First-principles data

interstitial F near the a-Al2O3/a-InGaZn4O7 interface, 0.9 Å into the amorphous Al2O3 from interface 1, bonded to 1 Al + 1 Ga + 1 Zn at charge -1; TASK (remark: one site in one model; shallow levels aren't counted); q for E_VBM ≤ E_F ≤ E_CBM in a-InGaZn4O7 -1 e